{"compound": "orthorhombic AgMg3Zn2", "space_group": "#38", "method": "MS2", "remark": "doubtful: it includes the strain energy of another functional's geometry", "energy of mixing from AgZn5 and AgMg5 in the P-62m structure [meV/atom]": -24.61}
{"compound": "orthorhombic AgMg4Zn", "space_group": "#65", "method": "LDA", "remark": "doubtful: the cell and its end members may not have kept one structure", "energy of mixing from AgZn5 and AgMg5 in the P-62m structure [meV/atom]": -16.04}
{"compound": "hexagonal AgMgZn4", "space_group": "#174", "method": "r2SCAN", "remark": "doubtful: the cell and its end members may not have kept one structure", "energy of mixing from AgZn5 and AgMg5 in the P-62m structure [meV/atom]": -25.14}